ferroelectric orthorhombic (Pca2_1) Hf0.5Zr0.5O2(111) sandwiched between short-circuited Rh(111) electrodes, 6 cation planes thick, ordered alloy, fcc Rh strained to fit the film, abrupt single-domain model, polarization counted from cubic fluorite, polarized from bottom to top, with one O vacancy in the outermost layer at the bottom interface, one per 45 Å², neutral cell | PBEsol on r²SCAN+rVV10 geometries (remark: not checked against measurements) | E_f(vacancy) (vs. O2 at 0 K, uncorrected): 2.84 eV
polar Pca2_1 Hf0.5Zr0.5O2(001) slab between the Ti faces of two TiN(111) electrodes shorted together, 8 cation planes thick, ordered alloy, rock-salt TiN strained to fit the film, abrupt single-domain model, polarization counted from cubic fluorite, polarized from bottom to top, with one O vacancy between cation planes 4 and 5 from the bottom, on a site that is fourfold in the bulk, one per 79 Å², neutral cell | PBEsol with a finer k-mesh on r²SCAN+rVV10 geometries (remark: not checked against measurements; the film became distorted at an interface) | E_f(vacancy) (vs. O2 at 0 K, uncorrected): 6.04 eV
a shorted capacitor of polar (Pca21) Hf0.5Zr0.5O2 (001) between Mo(110) electrodes, 8 cation planes thick, ordered alloy, bcc Mo strained to fit the film, abrupt single-domain model, polarization counted from cubic fluorite, polarized from bottom to top, with one O vacancy between cation planes 3 and 4 from the bottom, on a site that is fourfold in the bulk, one per 79 Å², neutral cell | PBEsol on r²SCAN+rVV10 geometries (remark: not checked against measurements) | E_f(vacancy) (vs. O2 at 0 K, uncorrected): 6.07 eV